DFT results

rev-vdW-DF2 with HSE06 band edges run on 2H-molybdenum disulfide [P6₃/mmc], O substitutional on S, using elemental reference phases for the atomic chemical potentials (remark: not checked against measurements) finished: ΔHf (EF = E_VBM + Eg/2) = -1.22 eV, favored charge state for the Fermi level at the gap center = 0.00 e